First-principles data

TeS (P1) (at 1 GPa) was studied in PBEsol (remark: doubtful), where its minimum first-shell distance around S equals 2.100 angstrom.